Lu2SbTe (P4/mmm) / PET-OMAD-S (machine-learned potential) (remark: without LO-TO splitting) / highest Γ-point phonon frequency 137 cm-1
monoclinic SnGe2Te3 (Cm) / PET-OMat-S (machine-learned potential) (remark: without LO-TO splitting) / highest Γ-point phonon frequency 148 cm-1